formula; system; theory; remark; result
methyl-terminated amorphous SiO2 with residual OH (2.8 Si-CH3 and 1.4 OH per nm²), a model of SiOCH; "reaction O-H* + Ru(chd)(CO)3 → O-Ru(CO)3(chd·H)* (Ru(chd)(CO)3 = tricarbonyl(1,3-cyclohexadiene)ruthenium) at a full inhibitor layer of bis(dimethylamino)dimethylsilane (bound by SiMe2(NMe2)2 + H* → SiC4H12N* + C2H7N; 0.7 per nm²), in-plane cell area 1.45 nm², pressure of the gas 10 Pa"; transition-state theory on optB88-vdW//r2SCAN+rVV10; "not checked against measurements; from a constrained structure, not a true saddle; one patch of a glass that a learned potential made; the final products' energy is unknown; the slab may have a lower form; with estimated vibrations"; "log10 of the net rate per site in s⁻¹, ignoring competing reactions (150 °C) -32.9; log10 of the net rate per site in s⁻¹, ignoring competing reactions (250 °C) -27.1; log10 of the net rate per site in s⁻¹, ignoring competing reactions (350 °C) -23.1"
a-InGaZnO4 cooled at a rate of 270 × 10¹² K/s; "Ga atom (bonded to 4 O; 3.16 Å from the defect) at an O vacancy holding one H (charge +1; as H on metal; the missing O was bonded to 2 In and 1 Ga; nearest metals Ga at 1.9 Å, In at 2.3 Å, In at 2.6 Å, Zn at 2.8 Å and In at 3.1 Å)"; r2SCAN; "such values missed their lab check; a learned potential made the glass"; "quadrupole coupling C_Q of ⁷¹Ga 16.9 MHz; field-gradient asymmetry η 0.70"